Simulation summary

[rev-vdW-DF2] CdCo4Hf2ZnZr2 in C2 (remark: doubtful: it includes the strain energy of another functional's geometry): excess enthalpy over a mechanical mixture of Imm2 HfZrCo2Zn and Imm2 HfZrCo2Cd = 1.005 meV atom⁻¹